Relaxed structures from a DFT study of the aqueous cleavage of the Ga-O bond of Ga(OH)2(H2O)-OSn(OH)3 (a cluster model of an oxide of In, Ga, Zn or Sn, such as IGZO or ITO) by oxalic acid; 3 further explicit waters

They can include metastable forms and fragments. Learned potentials proposed many of the starting structures.

An intermediate (2 C, 1 Ga, 15 H, 14 O and 1 Sn atoms, singlet), relaxed in B3LYP-D4 in a continuum of water:
33
pbc="F F F"
O 0.02 2.4 0.182
Sn 0.096 1.202 1.843
O 2.231 1.179 1.408
O 0.134 2.733 3.166
O -0.025 -0.451 0.545
Ga 0.737 -0.763 -1.241
O 2.41 0.044 -0.815
O 1.543 -2.584 -0.598
O 1.423 -1.208 -3.151
O -3.094 -0.76 0.385
C -2.634 -0.635 -0.781
O -2.623 0.417 -1.468
C -2.042 -1.898 -1.447
O -2.79 -2.855 -1.666
O -0.796 -1.881 -1.786
O 0.264 -0.18 3.307
O -0.068 0.937 -1.951
O -2.115 1.094 1.952
H -0.745 2.996 0.208
H 2.126 -2.499 0.176
H 0.214 3.583 2.705
H 2.387 0.711 0.47
H 0.161 0.234 4.178
H 2.351 -1.498 -3.186
H 0.907 -1.901 -3.596
H 2.754 0.689 2.064
H 0.876 -3.251 -0.363
H -2.556 0.417 1.34
H -0.244 -1.267 1.018
H 0.003 1.606 -1.188
H -1.05 0.795 -2.017
H 2.716 0.652 -1.504
H -2.57 1.941 1.808

The products' complex (2 C, 1 Ga, 15 H, 14 O and 1 Sn atoms, singlet), relaxed in B3LYP-D4 in a continuum of water:
33
pbc="F F F"
O -1.754 -1.053 0.909
Sn -0.565 -0.602 2.543
O 0.509 0.024 4.163
O -1.165 -2.366 3.376
O -2.46 0.253 3.588
Ga 0.488 0.303 -1.88
O -0.586 -1.237 -1.293
O -0.955 0.583 -3.367
O -0.498 1.605 -0.773
O 3.074 -0.787 -4.695
C 2.333 -0.26 -3.869
O 1.489 -0.876 -3.117
C 2.363 1.292 -3.66
O 3.121 1.993 -4.324
O 1.544 1.719 -2.76
O 1.843 0.082 -0.437
O -0.54 1.291 1.701
O 1.13 -1.263 1.566
H -1.859 0.314 -3.128
H 2.217 0.922 -0.125
H -0.787 -2.457 4.265
H -0.114 -2.084 -1.32
H 0.121 1.854 2.133
H -1.409 1.786 -1.054
H -0.508 1.46 0.271
H -0.079 0.299 4.883
H -1.023 1.494 -3.702
H 1.557 -0.461 0.407
H -2.861 1.002 3.115
H -3.171 -0.4 3.706
H -2.259 -1.866 1.063
H -1.068 -1.171 -0.358
H 1.873 -1.392 2.175

The reactants' complex (2 C, 1 Ga, 15 H, 14 O and 1 Sn atoms, singlet), relaxed in B3LYP-D4 in a continuum of water:
33
pbc="F F F"
O 2.327 1.967 -0.747
Sn 0.289 2.078 -0.855
O -0.012 3.875 0.006
O 0.005 2.705 -2.747
O 0.31 1.093 1.04
Ga 1.078 -0.598 1.567
O 1.79 -0.93 3.223
O -0.822 -1.233 2.126
O 2.912 0.099 0.938
O -2.895 -3.927 -0.775
C -1.959 -3.158 -0.62
O -0.802 -3.548 -0.136
C -2.081 -1.673 -1.003
O -1.934 -1.378 -2.204
O -2.298 -0.865 -0.05
O -1.865 1.623 -0.673
O 0.977 -1.713 0.051
O 0.383 0.089 -1.79
H 2.731 1.885 -1.625
H -1.48 -1.111 1.383
H -0.108 3.669 -2.771
H 2.798 0.842 0.252
H -2.081 0.653 -0.451
H -2.366 1.844 -1.477
H 3.447 0.464 1.661
H 0.26 3.868 0.938
H -1.187 -0.776 2.901
H -0.477 -0.239 -2.144
H -0.503 1.282 1.535
H -0.1 -2.798 -0.052
H 1.835 -2.108 -0.167
H 1.148 -1.346 3.816
H 0.679 -0.635 -1.154
